Compound	Symmetry	experiment	Method	Result
NaCaBiSe3	Cc	-	r²SCAN+rVV10	calculated bandgap 1.52 eV
AgMoO<sub>2</sub>(AsO<sub>4</sub>)	Pnma	-	hybrid DFT (HSE06)	calculated smallest direct band-gap energy E<sub>g</sub>,dir 3.30 eV
LaNiBi	F-43m	-	DFT (r2SCAN)	average volume per atom 25.1 Å^3/atom
monoclinic LaBiOS<sub>2</sub>	-	-	r²SCAN+rVV10	heat of formation -1.98 eV per atom
Zn3AlSbTe3	R3m	-	hybrid DFT (HSE06)	calculated smallest direct band-gap energy E<sub>g</sub>,dir 1.94 eV
LaPt<sub>2</sub>Zn<sub>2</sub>	I4/mmm	-	DFT-PBEsol	total magnetic moment per atom 0.00 μB per atom
TbZnSbO	P4/nmm	-	PBEsol, harmonic	highest PBEsol phonon frequency 530 cm⁻¹; largest imaginary phonon frequency from PBEsol (shown as negative, 0 if none) 0 cm⁻¹; minimum PBEsol ω<sub>opt</sub> at Γ (< 0 if imaginary) 53 cm⁻¹
VW<sub>2</sub>B<sub>4</sub>	Immm	-	DFT (r2SCAN)	heat of formation -0.52 eV per atom
2H-MoTe2	P63/mmc	band gap 1.0 eV (indirect, bulk)	hybrid DFT (HSE06)	calculated bandgap 1.10 eV
KTa3Te3	P21/m	-	r²SCAN+rVV10	average volume per atom 27.8 Å^3/atom
Ca<sub>2</sub>(CN<sub>2</sub>)F<sub>2</sub>	P2<sub>1</sub>/m	-	hybrid DFT (HSE06)	ΔE vs. competing phases 37 meV per atom
Rb<sub>10</sub>Cu<sub>7</sub>Hg<sub>5</sub>Te<sub>20</sub>	P-4m2	-	r²SCAN, from the Fermi surface	average plasma frequency ω<sub>p</sub> 3.86 eV